DFT results

Task: estimate the vdW-DF2 result for tetragonal La$_{2}$CuZn$_{4}$Al$_{3}$ (space group P$\bar{4}$m2).
Answer: average DOS within approximately ±0.4 eV of the Fermi level 0.498 states/eV per atom

Q: What does GFN1-xTB (tight binding) give for hexagonal Nb$_{3}$Se$_{4}$ (space group P6$_{3}$/m)?
A: The average DOS within approximately ±0.4 eV of the Fermi level is 0.994 states/eV per atom.

Task: estimate the PBEsol result for a Zr$_{Hf}$ center in tetragonal MgHfBi (space group I4/mmm) (1 in every 10 substituted).
Answer: average DOS within approximately ±0.4 eV of the Fermi level 0.445 states/eV per atom

Q: What does r2SCAN give for CoAl3 (space group P42/mnm)?
A: The average DOS within approximately ±0.4 eV of the Fermi level is 0.299 states/eV per atom.

Task: estimate the AM05 result for orthorhombic BaCa$_{3}$Co$_{2}$Na$_{2}$N$_{2}$ (space group Fmmm).
Answer: average DOS within approximately ±0.4 eV of the Fermi level 0.563 states/eV per atom

Q: What does r2SCAN give for Ag substituting for Ir (8-fold site) in Ti2FeIr2PdAl2 (space group P-4m2) (1 in 8)?
A: The average DOS within approximately ±0.4 eV of the Fermi level is 0.479 states/eV per atom, the spin polarisation of the electronic states near the Fermi level is 14.40 %, the total spin moment per cell is 3.31 Bohr magnetons and the largest local magnetic moment (spin contribution) is 1.751 Bohr magnetons.

Task: estimate the HSE06 result for an O$_{B}$ center (site 1 of 3) in tetragonal YB$_{4}$ (space group P4/mbm) (1 in every 32 substituted).
Answer: average DOS within approximately ±0.4 eV of the Fermi level 0.118 states/eV per atom

Task: estimate the HSE06 result for an As$_{Se}$ center (next to 3 Cu and 1 Si) in orthorhombic Cu$_{2}$SiSe$_{3}$ (space group Imm2) (1 in every 15 substituted).
Answer: average DOS within approximately ±0.4 eV of the Fermi level 0.102 states/eV per atom